## Ba3Mo2O9 [R-3m]
vdW-DF-cx results
lowest ω_opt(Γ) (< 0 if imaginary): -138.1 cm⁻¹

## C4H8N10O8 [P-1], at 3 GPa
r2SCAN+D3(BJ) results
lowest ω_opt(Γ) (< 0 if imaginary): 70.17 cm⁻¹

## V3Co2 [C2/c]
MACE-MPA-0 (machine-learned potential) results
lowest ω_opt(Γ) (< 0 if imaginary): 31.20 cm⁻¹

## Sr2Cu2SnSe5 [C2/m]
PET-OMat-S (machine-learned potential) results
lowest ω_opt(Γ) (< 0 if imaginary): 33.48 cm⁻¹